Calculated properties

Compound, Symmetry, System, Functional, Result
rhombohedral KNaHg₂Br₆ (potassium sodium mercury bromide), R-3, -, LDA, mean electron mass 0.45 m_e
rhombohedral Ir₃RhCo₄ intermetallic, R3m, "(11-20) facet, 4.0 Å slab", GGA-PBEsol, density of states within about 0.2 eV of the Fermi level 1.528 states/eV per atom; spin polarisation near the Fermi level -26.42 %; largest spin moment on one atom 1.943 μB